Simulation summary

| Formula | System | Method | Remark | Electron Schottky barrier height with polarization pointing away from the interface [eV] | Electron barrier Φe at the interface with positive bound polarization charge [eV] | φBp at the interface where P points from the electrode into the film [eV] | Φp (P pointing toward the interface) [eV] |
|---|---|---|---|---|---|---|---|
| a shorted capacitor of polar (Pca21) Hf0.5Zr0.5O2 (001) between W(110) electrodes | 8 cation planes thick, ordered alloy, bcc W strained to fit the film, abrupt single-domain model, polarization counted from cubic fluorite, with 1/2 O removed and 1/2 N added for each outermost cation at its top interface, polarized away from the top interface | HSE06 band edges on the r2SCAN+rVV10 line-up | this method missed its lab check | 2.09 | 2.33 | 3.69 | 3.45 |